Simulation summary

amorphous In-Ga-Zn oxide (In:Ga:Zn = 1:1:2), Ga atom (bonded to 4 O; 2.65 Å from the defect) at an O vacancy (charge 0; the missing O was bonded to 1 In, 1 Ga and 2 Zn; nearest metals In at 1.5 Å, Zn at 2.2 Å, Zn at 2.3 Å, Ga at 2.7 Å and Zn at 3.5 Å) | r2SCAN (remark: such values missed their lab check; a learned potential made the glass) | quadrupole coupling C_Q of ⁷¹Ga 25.3 MHz | field-gradient asymmetry η 0.38
clean Mo(110), tetrakis(dimethylamido)hafnium adsorbed on a full inhibitor layer of pyridine (bound by pyridine → C5H4N* + ½ H2; 4.6 per nm²), less one molecule per cell,, surface cell area 1.54 nm², p = 10 Pa | transition-state theory on r2SCAN+rVV10 (remark: not checked against measurements; with estimated vibrations) | log10 of the equilibrium fractional coverage by the intact molecule, ignoring reactions (250 °C) -9.1
CH₃C(CH₃)NH* → CH₃C(CH₃)N* + H* on Co/Si-terminated CoSi(100) | rev-vdW-DF2 (remark: not checked against measurements) | reaction energy (each species adsorbed separately) 0.15 eV
iridium, Li on a lattice site (Li_Ir) | PBEsol (remark: this method missed its lab check) | change in formation energy at a hydrostatic volume change of -1.5% -103 meV | change in formation energy at a hydrostatic volume change of +1.5% 86 meV | change in formation energy at -2% biaxial strain in the (111) plane -258 meV | change in formation energy at +2% biaxial strain in the (111) plane 126 meV | change in formation energy at -1% strain under uniaxial stress along [100] -33 meV | change in formation energy at +1% strain under uniaxial stress along [100] 22 meV